Computed values

* carborundum in P6_3mc, hexagonal, Si interstitial at the Si-core 90° basal Shockley partial dislocation, 4H polytype, Burgers vector 1/3⟨1-100⟩, line along ⟨11-20⟩, glide plane (0001), core structure: glide set, with the single-period reconstruction, one defect per 12.3 Å of line: r²SCAN (remark: this method missed its lab check in Si; may include the metastable core's own relaxation) dislocation binding energy with the Fermi level at the middle of the band gap, positive if attractive, defect charge +2 in the bulk and 0 at the dislocation core 4.18 eV, binding energy to the dislocation in charge state +2 (positive = attractive) 3.66 eV, binding energy to the dislocation in charge state +1 (positive = attractive) 4.58 eV, binding energy to the dislocation in charge state 0 (positive = attractive) 5.18 eV